Simulation summary

At the BEEF-vdW level, Mo3W4(001) (C2/m) (10.4 Å film) shows a work function of 4.3 eV.

According to SevenNet-0 (machine-learned potential), CuIrHfSc(110) (F-43m) (9.1 Å film) has a surface energy of 1.2 J/m2.

According to PET-MAD-S 1.6 (machine-learned potential), neutral H in an interstitial position (H_{i}) in Al6PtBa (P4/mmm) (32-atom cell, from the pure elements) has a defect formation energy of 0.1 eV.

According to HISS, Al3NiCo2(11-20) (P3m1) (6.7 Å film) has a net moment of 0.6 μB/atom.

At the HSE06 level, a neutral missing Te atom (v_{Te}) (next to 1 Ga and 5 In) in GaIn2Te2Se (I4mm) (30-atom cell) shows a density of states within about 0.4 eV of the Fermi level of 0.277 states/eV per atom.

At the HSE06 level, Ga2STe2 (Imm2) shows a lattice constant a of 4.146 Å, a lattice constant b of 12.01 Å, a lattice constant c of 5.931 Å, a density of 4.800 g/cm³, a mean distance to the nearest neighbour of 2.396 Å and a shortest distance between two atoms of 2.230 Å.

According to r²SCAN, a neutral Mo-on-Cu antisite in MoCuAl2 (P4/mmm) (32-atom cell, from the pure elements) has a defect formation energy of 1.5 eV.

According to HSE06, V substituting for Nb in HfTaNb (P3m1) (1 in 9) has a density of states within about 0.4 eV of the Fermi level of 0.978 states/eV per atom.

According to r²SCAN, V3Ti2C4 (C2/m) has a lattice constant a of 9.793 Å, a lattice constant b of 2.960 Å and a lattice constant c of 7.271 Å.

At the MACE-MPA-0 (machine-learned potential) level, NiPtFe2 (R-3m) shows a volume of 13 Å³/atom.

At the rVV10 level, GeSb3Se6 (P1) shows a density of states within about 0.4 eV of the Fermi level of 0.457 states/eV per atom.

At the r²SCAN level, NiIr3(100) (I4/mmm) (3.7 Å film) shows a surface energy of 2.9 J/m2.